Computed values

When the Mg$_{\mathrm{Ga}}$–Sc$_{\mathrm{Ga}}$ pair in gallium nitride (GaN) (charge -1, Cs symmetry, local vibrational mode: the 3rd highest of 3, in a phonon gap) is calculated with r2SCAN, the inclination to the c axis of the motion of the magnesium atom in the defect is 34 deg.
When the B$_{\mathrm{Si}}$–S$_{\mathrm{O}}$ pair in α-quartz silica (P3$_{2}$21) (charge -1, C1 symmetry, local vibrational mode: the highest of 2, in a phonon gap) is calculated with r2SCAN, the inclination to the c axis of the motion of the boron atom in the defect is 29 deg.
When C on Al's site next to C on Al's site in α-Al2O3 (R-3c) (charge -4, C1 symmetry, local vibrational mode: the 4th highest of 5, shared by the defect's C and C) is calculated with r2SCAN, the vibration angle from the c-axis for the other defect C atom is 28 deg.
When the C$_{\mathrm{N}}$–C$_{\mathrm{Si}}$ pair in beta-silicon nitride (charge -3, C1 symmetry, local vibrational mode: the 2nd highest of 2 found about its light atoms, in a phonon gap) is calculated with r2SCAN (remark: further local modes may be missing; may lie within the host's longitudinal optical band), the vibration angle from the c-axis for the other defect C atom is 24 deg.